Formula, Case, Method, Remark, "Algebraically smallest eigenvalue of Pij, the elastic dipole tensor, in the +2 charge state with EF at the valence-band edge (positive if the crystal expands) [eV]", "Intermediate principal value of the elastic dipole tensor (positive = expansive) for charge state +2, Fermi level at the VBM [eV]", "Largest elastic dipole eigenvalue at charge +2, Fermi energy at the valence-band maximum (positive if the lattice expands) [eV]"
A-La₂O₃, "Si_La–Oᵢ center, global-minimum configuration found for each charge state", DD-r2SCAN, the supercell may bias an open shell's anisotropy; not checked against measurements, -6.7, -1.9, 12.9